According to vdW-DF2, a (0 0 1) slab of selenium monosulfide (P4/mmm, tetragonal) (16.5 Å film) has a computed band gap E$_{g}$ of 0.00 eV.

At the BLYP level, ordered NaTa$_{0.5}$Nb$_{0.5}$O$_{3}$ (R3, rhombohedral) (remark: doubtful: it includes the strain energy of another functional's geometry) shows an enthalpy of mixing ΔH$_{mix}$ from the R3c end members NaNbO$_{3}$ and NaTaO$_{3}$ of 2.866 meV/atom.

According to PBEsol+D3(BJ), substitutional Pb on the Al site (site 2 of 3) in Ga$_{3}$Al$_{3}$N$_{5}$P (P3m1, trigonal) (1 in 9) has a density of states N(E) averaged over approximately E$_{F}$ ± 0.4 eV of 0.091 states/eV per atom.

According to r²SCAN, a (001)-oriented film of AuCu$_{5}$ (about 13 Å thick ({111} on the underlying cubic axes), with Ni for the outermost Cu) (remark: doubtful) has a work function φ of 4.65 eV.

At the PET-OMAD-S (machine-learned potential) level, a neutral As-on-Ga antisite (site 3 of 5) in Ga5AlAs6 (P3m1) (36-atom cell, from the pure elements) shows a formation enthalpy of 1.90 eV.

According to PBE, substitutional Zr on the Hf site (next to 6 C) in Hf$_{2}$CN (R$\bar{3}$m, rhombohedral) (under -0.5% of biaxial strain in the (0001) plane ({111} on the underlying cubic axes), 25% Zr) has a density of states N(E) averaged over approximately E$_{F}$ ± 0.4 eV of 0.242 states/eV per atom.

According to RPBE, Si$_{2}$CGe (P6$_{3}$mc, hexagonal) has a density of states N(E) averaged over approximately E$_{F}$ ± 0.4 eV of 0.213 states/eV per atom.

According to PBE, a (0 0 1) slab of titanium(III) nitride (6.4 Å film) has a specific surface energy of 1.24 J/m^2.

According to PET-OMat-S (machine-learned potential), a (1 1 0) slab of PtPdSi (F$\bar{4}$3m, cubic) (6.1 Å film) has a specific surface energy of 1.20 J/m^2.

At the TPSS level, a neutral Al-on-Ni antisite in Ni2Al5 (C2/m) (28-atom cell) shows a density of states N(E) averaged over approximately E$_{F}$ ± 0.4 eV of 0.334 states/eV per atom.

At the PBEsol level, the (001) surface of AuNiSn (I4/mmm) (18.8 Å film) shows a computed band gap E$_{g}$ of 0.00 eV.

At the PBEsol level, substitutional Te on the I site in β-silver monoiodide (P6$_{3}$mc, hexagonal) (1 in 18) (remark: doubtful) shows a net spin magnetic moment per cell of 0.160 μ_B and a largest local spin magnetic moment μ$_{spin}$ of 0.027 μ_B.